With GGA-PBE, we obtain for Na₂Be₃S₄ (P-6m2) (+1.2% (0001) biaxial strain) (remark: doubtful) a directional harmonic mean hole mass ⟨1/m_h*⟩⁻¹ of 0.772 m₀.